Computed values

According to r²SCAN+SOC, TaRh$_{2}$Al(110) (P4/mmm, #123) (slab thickness = 6.1 Å) (remark: doubtful) has an electronic density of states near the Fermi level (within about 0.2 eV) of 0.630 states/eV per atom. At the B1WC level, the point defect H$_\text{i}$[0] in Ba$_{4}$MnTaO$_{8}$ (Cmmm, #65) (28 atoms/cell) shows a calculated largest spacing between adjacent energy levels near the Fermi level of 1.738 eV, a calculated highest occupied to lowest unoccupied eigenvalue gap of 1.738 eV, a total spin magnetic moment of the cell of 9 μB and a maximum local spin moment of 4.434 μB. According to r²SCAN+rVV10, the point defect Sb$_\text{Te}$ (site 2 of 3) in ordered PbSe$_{0.5}$Te$_{0.5}$ (Pm, #6) (site fraction 1/6) (remark: doubtful) has a substitutional energy of 1.29 eV. According to r²SCAN, H substituting for O (site 2 of 3) in orthorhombic Ba2SiO4 (Pnma) (1 in 16) has a total spin magnetic moment of the cell of 1 μB and a maximum local spin moment of 0.059 μB. According to r²SCAN, the point defect Sb$_\text{Zn}$ in ordered Mg$_{0.5}$Zn$_{0.5}$S (P$\bar{4}$m2, #115) (site fraction 1/8) has a total spin magnetic moment of the cell of 1 μB and a maximum local spin moment of 0.306 μB. According to HSE06, a neutral Cr-on-Li antisite in a sheet of LiCrBr4 (36-atom cell) (remark: doubtful) has an ionization potential (IP) of 6.54 eV. According to r²SCAN, Ru substituting for Ag in AgGaTe2 (I-42d) (1 in 8) has an a-axis lattice constant of 6.358 angstrom, a unit-cell parameter c of 12.02 angstrom, a mean distance between the dopant and its 4 nearest neighbours of 2.558 angstrom and a ΔV$_{atom}$/V$_{atom}$ of -1.055 %. According to PET-MAD-S 1.6 (machine-learned potential), BaAg$_{2}$GaSn (P4/nmm, #129) has a C$_{44}$ of 24.55 GPa and an isotropic Poisson ratio (VRH) of 0.323.